Simulation summary

Br2CeKTe (space group Cmcm) was studied in r2SCAN+rVV10 shifted to the HSE06 gap, where its refractive index at long wavelengths equals 2.01, its electronic permittivity equals 4.05, its refractive index at 589 nm equals 2.12, its birefringence at long wavelengths equals 0.179, its birefringence at 589 nm equals 0.255 and its onset of direct absorption at 1 per μm equals 2.89 eV. Within DFT (r2SCAN), KLiMnO2 (space group C2/m) is found to have a mean spins with what they induce (Mn) of 4.83 μB. Within r2SCAN+rVV10, the palladium platinum telluride PdPtTe3 (space group R-3) is found to have a mean Bader charge (Pd) of -0.14 e, a mean Bader charge (Pt) of -0.43 e and a mean Bader charge (Te) of 0.19 e. L12 MnPt3 (space group Pm-3m) was studied in DFT (r2SCAN), where its interband ε2 (3 eV) equals 22 and its interband ε2 (5 eV) equals 5.3. Within r2SCAN+rVV10, the rubidium lanthanum indium bromide RbLaIn2Br6 (space group R3) is found to have an electron density of states mass of 21 m_e, an effective density of conduction states at 300 K of 2.3e+21 per cm³, a distance to the next conduction band of 0.05 eV, a hole mass of 3.3 m_e, a hole density of states mass of 3.7 m_e and an effective density of valence states at 300 K of 1.8e+20 per cm³. the zirconium nitride Zr7N8 (space group P-1) was studied in DFT (r2SCAN), where its daylight through a 10 nm film equals 73 %, its width of hyperbolic range equals 0.00 eV and its mean interband ε2 from 800 to 2500 nm equals 20. Within r2SCAN shifted to the HSE06 gap, the lead magnesium sulfide PbMgS2 (space group R-3m) is found to have a computed onset above band gap of 1.34 eV, an onset of direct absorption at 10 per μm of 3.16 eV, a direct absorption at 589 nm of 0.33 per μm and an efficiency of an ideal solar cell 0.5 μm thick by direct absorption of 7.2 %. C14H18Br2N2S2 (space group P-1) was studied in r2SCAN+rVV10, where its mean Bader charge (C) equals 0.12 e, its mean Bader charge (H) equals 0.00 e, its mean Bader charge (N) equals -1.25 e, its mean Bader charge (S) equals 0.35 e and its mean Bader charge (Br) equals 0.00 e. Mg3In4Sn4 intermetallic (space group C2/m) was studied in DFT (r2SCAN), where its bulk modulus equals 45 GPa. Within DFT (r2SCAN), Ti2Pd5Pt (space group Pbam) is found to have an absorption of a small sphere in water (400 to 700 nm) of 7.8 μm²/μm³ and an absorption of a small sphere in water (700 to 1350 nm) of 1.8 μm²/μm³. Within DFT (r2SCAN), C2PbSSc4 (space group P-6m2) is found to have an interband ε2 (0.5 eV) of 2.0, an interband ε2 (0.75 eV) of 1.9, an interband ε2 (1 eV) of 3.6, an interband ε2 (1.25 eV) of 9.2, an interband ε2 (1.5 eV) of 10 and an interband ε2 (2 eV) of 15. Within r2SCAN+rVV10 shifted to the HSE06 gap, the francium ruthenium chloride Fr2RuCl6 (space group Fm-3m) is found to have a direct absorption at 589 nm of 1.1 per μm and an efficiency of an ideal solar cell 0.5 μm thick by direct absorption of 10.3 %.